We ran transition-state theory with Eckart tunneling on ωB97M-V//ωB97X-D3(BJ) on the gas-phase abstraction Ir(acac)(cod) + OH → Ir(CH3C(O)CHC(CH2)O)(cod) + H2O (acac: acetylacetonate, cod: 1,5-cyclooctadiene) (remark: not checked against measurements; part of the path wasn't followed, so the barrier may be higher; overstated, as the saddle lies below the reactants) and found that its log10(k_∞/k_coll) at 100 °C is -1.4, its log10(k_∞/k_coll) at 200 °C is -2.2, its log10(k_∞/k_coll) at 300 °C is -2.7 and its log10(k_∞/k_coll) at 400 °C is -2.9.
We ran transition-state theory on r2SCAN+rVV10 on the reaction OH* + BuSH → SBu* + H2O (BuSH = butanethiol) on hydroxylated (1̄11) surface of monoclinic ZrO₂, with 4.5 bridging OH groups per nm² (A = 1.33 nm², P = 10 Pa) (remark: this method missed its lab check on sticking probabilities; no saddle was found) and found that its base-10 logarithm of the reactive sticking coefficient, 250 °C is -0.8.
We ran transition-state theory with Eckart tunneling on ωB97M-V//ωB97X-D3(BJ) on the gas-phase reaction RuO4 + B(OH)(OSiH3)2 → RuO3(OB(OSiH3)2)(OH) (second reactant: a molecular model of boron's hydroxyl; surface modeled: silica) (remark: not checked against measurements) and found that its log10(k_∞/k_coll) at 100 °C is -22.3, its log10(k_∞/k_coll) at 200 °C is -18.7, its log10(k_∞/k_coll) at 300 °C is -16.4 and its log10(k_∞/k_coll) at 400 °C is -14.7.
We ran transition-state theory with Eckart tunneling on ωB97M-V//ωB97X-D3(BJ) (ωB97X-V for some structures) on the gas-phase addition WOCl4 + CH3OH → W(CH3O)(OH)Cl4 (remark: not checked against measurements; may be far slower at low pressure) and found that its log10(k_∞/k_coll) at 100 °C is -14.3, its log10(k_∞/k_coll) at 200 °C is -12.5, its log10(k_∞/k_coll) at 300 °C is -11.2 and its log10(k_∞/k_coll) at 400 °C is -10.3.
We ran transition-state theory with Eckart tunneling on ωB97M-V//ωB97X-D3(BJ) (ωB97X-V for some structures) on the gas-phase reaction MoOF4 + B(OH)(OSiH3)2 → Mo(OB(OSiH3)2)(OH)F4 (second reactant: a molecular model of boron's hydroxyl; surface modeled: silica) (remark: not checked against measurements) and found that its log10(k_∞/k_coll) at 100 °C is -21.6, its log10(k_∞/k_coll) at 200 °C is -18.4, its log10(k_∞/k_coll) at 300 °C is -16.3 and its log10(k_∞/k_coll) at 400 °C is -14.8.
When the abstraction reaction WO₂Cl₂ + H → WO₂Cl + HCl in the gas phase is calculated with transition-state theory with Eckart tunneling on ωB97M-V//ωB97X-D3(BJ) (remark: not checked against measurements; strong spin-orbit coupling is left out), the log10(k_∞/k_coll) at 100 °C is -3.8, the log10(k_∞/k_coll) at 200 °C is -3.4, the log10(k_∞/k_coll) at 300 °C is -3.1 and the log10(k_∞/k_coll) at 400 °C is -3.0.
When the homogeneous gas-phase protolytic reaction between TaF₅ and HI producing TaF₄I and HF is calculated with transition-state theory with Eckart tunneling on ωB97M-V//ωB97X-D3(BJ) (remark: this method missed its lab check on rates), the log10(k_∞/k_coll) at 100 °C is -9.2, the log10(k_∞/k_coll) at 200 °C is -8.0, the log10(k_∞/k_coll) at 300 °C is -7.2 and the log10(k_∞/k_coll) at 400 °C is -6.6.
We ran transition-state theory on rev-vdW-DF2//r2SCAN+rVV10 on the reaction MoOCl4 → MoOCl2* + Cl* + Cl* (in which further bonds part too) on clean C54-TiSi₂(001) (A = 1.57 nm², P = 10 Pa) (remark: this method missed its lab check on sticking probabilities; a lower, reacted state exists; an upper limit; no saddle was found; other bonds change too; the slab has a lower form) and found that its base-10 logarithm of the reactive sticking coefficient, 250 °C is 0.0.
When the gas-phase protolysis MoCl5 + CH3CH(CH3)OH → Mo(CH3CH(CH3)O)Cl4 + HCl is calculated with transition-state theory with Eckart tunneling on ωB97M-V//ωB97X-D3(BJ) (remark: this method missed its lab check on rates), the log10(k_∞/k_coll) at 100 °C is -5.3, the log10(k_∞/k_coll) at 200 °C is -5.5, the log10(k_∞/k_coll) at 300 °C is -5.7 and the log10(k_∞/k_coll) at 400 °C is -5.7.
When the reaction Mo(PhEt)2 → C16H19Mo* + H* (by C-H scission; Mo(PhEt)2 = bis(ethylbenzene)molybdenum) at a full inhibitor layer of aniline (bound by aniline → C6H6N* + ½ H2; 2.0 per nm²), less one molecule per cell, on clean (110) surface of tungsten (A = 1.48 nm², P = 10 Pa) is calculated with transition-state theory on rev-vdW-DF2//r2SCAN+rVV10 (remark: not checked against measurements; a structure isn't fully relaxed; with estimated vibrations), the base-10 logarithm of the reactive sticking coefficient, 250 °C is 0.0.
We ran transition-state theory with Eckart tunneling on ωB97M-V//ωB97X-D3(BJ) on the gas-phase reaction Al(CH3)3 + cyclo[OSiH2OSiH2OSiH2OSiH2] → Al(OSiH2OSiH2OSiH2OSiH2CH3)(CH3)2 (second reactant: a molecular model of a siloxane ring of four Si; surface modeled: silica) (remark: not checked against measurements) and found that its log10(k_∞/k_coll) at 100 °C is -10.5, its log10(k_∞/k_coll) at 200 °C is -9.7, its log10(k_∞/k_coll) at 300 °C is -9.1 and its log10(k_∞/k_coll) at 400 °C is -8.7.
We ran transition-state theory with Eckart tunneling on ωB97M-V//ωB97X-D3(BJ) on the gas-phase ligand exchange Cu(iPr-amd) + Al(CH3)3 → Cu(CH3) + Al(iPr-amd)(CH3)2 (iPr-amd: N,N'-diisopropylacetamidinate) (remark: not checked against measurements; in ωB97M-V at 300 °C it's limited by collisions, so only an upper bound; overstated, as the saddle lies below the reactants) and found that its log10(k_∞/k_coll) at 100 °C is 0.0, its log10(k_∞/k_coll) at 200 °C is 0.0, its log10(k_∞/k_coll) at 300 °C is 0.0 and its log10(k_∞/k_coll) at 400 °C is 0.0.
We ran transition-state theory on r2SCAN+rVV10 on the reaction [C4H9S]* + Ru(dmbd)(CO)3 → [C4H9S]Ru(dmbd)(CO)2* + CO (Ru(dmbd)(CO)3 = tricarbonyl(2,3-dimethylbutadiene)ruthenium) at a full inhibitor layer of butanethiol (bound by BuSH → C4H9S* + ½ H2; 5.6 per nm²), less one molecule per cell, on bare TiN(100) (1.78 nm² cell, gas at 10 Pa) (remark: not checked against measurements; from a constrained structure, not a true saddle; the reference layer relaxed to a lower form; with estimated vibrations) and found that its base-10 logarithm of the reactive sticking coefficient, 250 °C is -29.1.
We ran transition-state theory with Eckart tunneling on ωB97M-V//ωB97X-D3(BJ) on the gas-phase silylation MoF6 + Si2H6 → Mo(SiH3)F5 + SiH3F (remark: not checked against measurements) and found that its log10(k_∞/k_coll) at 100 °C is -28.3, its log10(k_∞/k_coll) at 200 °C is -23.4, its log10(k_∞/k_coll) at 300 °C is -20.2 and its log10(k_∞/k_coll) at 400 °C is -18.0.
When the reaction OH* + HCOOH → O2CH* + H2O on amorphous HfO₂ with 6.7 OH per 100 Å² of surface (A = 1.19 nm², P = 10 Pa) is calculated with transition-state theory on HSE06-D3(BJ)//r2SCAN+rVV10 (remark: r2SCAN+rVV10 missed its lab check on sticking probabilities; an upper limit; no saddle was found; one patch of a glass that a learned potential made), the base-10 logarithm of the reactive sticking coefficient, 250 °C is 0.0.
When the reaction MeSO3H → O3SMe* + H* (by O-H scission; MeSO3H = methanesulfonic acid) on clean (110) surface of molybdenum (A = 1.12 nm², P = 10 Pa) is calculated with transition-state theory on rev-vdW-DF2//r2SCAN+rVV10 (remark: this method missed its lab check on sticking probabilities; a lower, reacted state exists; an upper limit; no saddle was found), the base-10 logarithm of the reactive sticking coefficient, 250 °C is 0.0.